DFT results

| compound | symmetry | functional | density [g/cm³] | energy above competing phases [meV/atom] | cohesive energy [eV/atom] | states at Fermi level [per eV per atom] |
|---|---|---|---|---|---|---|
| Ti3NbC4 | Cmmm | r2SCAN | 5.66 | 1 | 7.29 | 0.23 |